DFT results

formula; space group; theory; energy of mixing from Sn4S6SeTe and Ge4S6SeTe in the R3m structure [meV/atom]
monoclinic ordered Sn0.5Ge0.5S1.5Se0.25Te0.25; Cm, No. 8; PBEsol; 11.15